{"formula": "diamond cubic silicon", "sg": "Fd-3m", "case": "Ag_Si, charge 0, spin 1/2, about Cs symmetry, nucleus: Si with 3 Si at 2.32 to 2.34 Å and 1 Ag at 2.45 Å, 4.0 Å from the atom with the most spin", "xc": "HSE", "remark": "not the lowest state that a search found; not HSE06's ground state; may be spin-contaminated; sensitive to the k-mesh; rough, as it's sensitive to the k-mesh; the isotropic part lacks core polarization", "Si-29 contact hyperfine constant [MHz]": -104, "anisotropic ²⁹Si hyperfine constant b (A∥ = a + 2b) [MHz]": -28.0}
{"formula": "beta-silicon nitride", "case": "nearest-neighbor C_N–C_N pair, charge -1, spin 1/2, on the N site with 3 Si at a mean 1.73 Å and the N site with 3 Si at a mean 1.73 Å, about C3h symmetry, nucleus: Si with 4 N at 1.73 Å, 3.88 Å from the atom with the most spin, mean of 3 alike", "xc": "DD-PBE0 on HSE06 geometries", "remark": "this charge is never the stable one; the isotropic part lacks core polarization", "Si-29 contact hyperfine constant [MHz]": 1.05, "anisotropic ²⁹Si hyperfine constant b (A∥ = a + 2b) [MHz]": 0.17}
{"formula": "β-silicon carbide", "case": "V_C, 3C polytype, charge +1, spin 1/2, about Cs symmetry, nucleus: Si with 3 C at 1.86 to 1.90 Å, 3.22 Å from the atom with the most spin, mean of 2 alike", "xc": "PBEsol on HSE06 geometries", "remark": "not a gapped ground state in this method; the isotropic part lacks core polarization", "Si-29 contact hyperfine constant [MHz]": -48.2, "anisotropic ²⁹Si hyperfine constant b (A∥ = a + 2b) [MHz]": -6.52}
{"formula": "low quartz (silica)", "case": "nearest-neighbor Ge_Si–O_i pair, charge +2, spin 1, about C1 symmetry, nucleus: Si with 4 O at 1.55 to 1.93 Å, 2.77 Å from the atom with the most spin", "xc": "HSE", "remark": "the isotropic part lacks core polarization", "Si-29 contact hyperfine constant [MHz]": -8.16, "anisotropic ²⁹Si hyperfine constant b (A∥ = a + 2b) [MHz]": -2.63}